Simulation summary

According to transition-state theory with Eckart tunneling on PW6B95-D3(BJ)//ωB97X-D3(BJ), gas-phase abstraction from Ga(C$_2$H$_5$)$_3$ by atomic fluorine to form Ga(CH$_3$CH)(C$_2$H$_5$)$_2$ and HF (remark: in ωB97M-V at 300 °C it's limited by collisions, so only an upper bound; overstated, as the saddle lies below the reactants; the pair may be trapped as a complex) has a log10 of the high-pressure-limit rate constant (cm³ molecule⁻¹ s⁻¹) at 100 °C of -9.3, a log10 of the high-pressure-limit rate constant (cm³ molecule⁻¹ s⁻¹) at 200 °C of -9.2, a log10 of the high-pressure-limit rate constant (cm³ molecule⁻¹ s⁻¹) at 300 °C of -9.2 and a log10 of the high-pressure-limit rate constant (cm³ molecule⁻¹ s⁻¹) at 400 °C of -9.1. At the transition-state theory with Eckart tunneling on CCSD(T)//ωB97X-D3(BJ) level, the gas-phase protolysis AlH(CH3O)(CH3) + CH3OH → AlH(CH3O)2 + CH4 (remark: the same calculation in ωB97M-V missed its lab check on rates; overstated, as the saddle lies below the reactants) shows a log10 of the high-pressure-limit rate constant (cm³ molecule⁻¹ s⁻¹) at 100 °C of -13.4, a log10 of the high-pressure-limit rate constant (cm³ molecule⁻¹ s⁻¹) at 200 °C of -13.6, a log10 of the high-pressure-limit rate constant (cm³ molecule⁻¹ s⁻¹) at 300 °C of -13.7 and a log10 of the high-pressure-limit rate constant (cm³ molecule⁻¹ s⁻¹) at 400 °C of -13.8.